First-principles data

compound; symmetry; theory; elastic constant (C11) [GPa]; elastic constant (C12) [GPa]; elastic constant (C13) [GPa]; elastic constant (C22) [GPa]; elastic constant (C23) [GPa]; elastic constant (C33) [GPa]
FeLi2Br4; No. 65; r2SCAN+U; 34.5; 14.7; 8.7; 41.0; 15.2; 53.8